Fe<sub>2</sub>MnO<sub>5</sub> [Cmcm] by r²SCAN+U → bulk modulus 188 GPa
CoIrSi<sub>4</sub> [I4<sub>1</sub>/amd] by GGA-PBEsol → bulk modulus 189 GPa
Th2As3S [Pmma] by r²SCAN+rVV10 → bulk modulus 105 GPa
CuNi<sub>3</sub>O<sub>7</sub> [P-1] by r²SCAN → bulk modulus 90 GPa